crystal & case & functional & remark & result \\
\hline
Al$_{0.75}$Sc$_{0.25}$N in the zinc blende structure with titanium occupying 8.33% of the cation sites and carbon 8.33% of the anion sites & stress-free, one quasi-random Al32Sc12Ti4C4N44 cell & r2SCAN+rVV10 & not checked against measurements & lattice constant a 4.523 Å \\
KNbO$_3$ perovskite & (111) film at 0% biaxial strain, space group Cm, pseudocubic axes a ≤ b ≤ c & DFT (PBEsol) & not checked against measurements; functionals give different space groups & lattice constant a 3.997 Å; lattice constant b 4.008 Å; lattice constant c 4.008 Å; volume per formula unit 64.21 Å³; mean bond angle at the anions that join octahedra 171.8 degrees; largest deviation of a cell angle from 90° 0.1 degrees \\
La,Gd-codoped polar orthorhombic (Pca2_1) Hf$_{0.5}$Zr$_{0.5}$O$_2$ with La on 6.25% and Gd on 6.25% of the cation sites and compensating vacancies on 3.12% of the O sites & stress-free, one quasi-random Hf14Zr14La2Gd2O62 cell & hybrid DFT (HSE06) & not checked against measurements & lattice constant a 5.291 Å; lattice constant b 5.106 Å; lattice constant c 5.161 Å \\
ZnO with 25% cation-site Be doping in the layered-hexagonal (h-BN-type) phase, layers held planar & clamped to the wurtzite phase's (0001) plane at +2% biaxial strain, one quasi-random Zn36Be12O48 cell & DFT (r2SCAN) & not checked against measurements & lattice constant a 3.159 Å; lattice constant c 4.846 Å \\
zinc blende AlN co-doped with 8.33% Ca and 8.33% Sn on the cation sites & stress-free, one quasi-random Al40Ca4Sn4N48 cell & DFT (PBEsol) & not checked against measurements & lattice constant a 4.488 Å \\